DFT results

Formula & Symmetry & System & Functional & Remark & Result \\
\hline
wolframite-type ScTaO$_4$ & - & vanadium dopant on a scandium site, 1 in 4 & PBEsol & doubtful & theoretical width of the largest electronic gap close to E$_F$ 2.416 eV \\
Cu2GeS3 & Cmc21 & (100) surface, 11.0 Å film & PBEsol & - & E$_{vac}$ − E$_{VBM}$ 5.0 eV \\
orthorhombic ZnCrNiO$_4$ & Imma & nitrogen dopant on an oxygen site (next to 1 Cr, 2 Ni and 1 Zn), 1 in 16 & r2SCAN & - & near-Fermi-level density of states (DOS, window half-width ≈ 0.4 eV) 0.319 states/eV per atom; spin polarisation near the Fermi level 99.26 %; M$_{tot}$ per cell 15 Bohr magnetons; maximum site-projected spin moment 2.348 Bohr magnetons \\
orthorhombic Li$_2$SrAsH & Cmcm & neutral strontium vacancy, 40-atom cell, from the pure elements & LDA & doubtful: it includes the strain energy of another functional's geometry & E$_f$ 4.0 eV \\
tetragonal Ti$_2$In$_3$ & P4/m & tantalum dopant on a titanium site, 1 in 12 & PBEsol & - & near-Fermi-level density of states (DOS, window half-width ≈ 0.4 eV) 0.637 states/eV per atom \\
TaNb3P4 & Cm & - & PET-OMAD-S (machine-learned potential) & - & mean atomic volume 15 Å3/atom \\
cubic V$_6$CoRh & Pm$\bar{3}$ & - & PET-OMat-S (machine-learned potential) & - & longitudinal sound velocity v$_l$ (polycrystalline) 6.648 km s⁻¹; S-wave velocity of the polycrystalline material 3.564 km s⁻¹; Debye characteristic temperature from elastic data 502.5 K \\
rhombohedral ordered In$_{0.8}$Al$_{0.2}$As$_{0.6}$Sb$_{0.4}$ & R3m & bismuth dopant on an antimony site (next to 4 In), 1 in 8 & HSE06 & - & substitution energy E$_{sub}$ 0.5 eV \\
orthorhombic Pd$_3$Cu$_5$ & Cmmm & - & r2SCAN & - & lattice parameter along the a axis 6.929 Å; unit-cell parameter b 7.705 Å; cell parameter along the c axis 3.852 Å \\
cubic ScF$_3$ & - & - & LDA & doubtful & CBM effective mass 1.54 m₀ \\
tetragonal Ca$_4$LaSe$_5$ & I4/mmm & (100) slab, 8.3 Å film & HISS & - & theoretical band gap 0.0 eV \\
MgYPt2 & P4/mmm & (110) surface, 7.3 Å film & HSE06 & doubtful: it includes the strain energy of another functional's geometry & surface formation energy 1.1 J m-2 \\
trigonal BaCoO$_2$ & P3$_1$21 & (10$\bar{1}$0) slab, 6.6 Å film & HSE06 & - & maximum site-projected spin moment 2.551 Bohr magnetons \\
tetragonal MnCs$_{3}$H$_{5}$ & I4/mcm & substitutional K impurity at the Cs site (8-fold site), 1 in 12 & PBEsol+DMFT & - & largest long-lived d-shell local moment in the paramagnetic state 4.724 Bohr magnetons; largest instantaneous d-shell magnetic moment 4.754 Bohr magnetons \\
tetragonal PtNi$_3$ & I4/mmm & (100) slab, 3.6 Å film & HSEsol & doubtful: the cells may be in different spin or electronic states, so their differences needn't come from the stated change & total magnetic moment per atom 0.8 μB per atom \\
rhombohedral La$_6$RhCo & R$\bar{3}$ & ruthenium dopant on a rhodium site, 1 in 4 & HSE06 & - & near-Fermi-level density of states (DOS, window half-width ≈ 0.4 eV) 0.871 states/eV per atom \\